DFT (PBEsol) predicts that FeCoNi3 [I4mm] has an electronic density of states near the Fermi level (within about 0.2 eV) of 1.138 states/eV per atom, an electron spin polarization in an energy window around EF of -66.08 % and a largest on-site spin moment of 2.512 Bohr magnetons.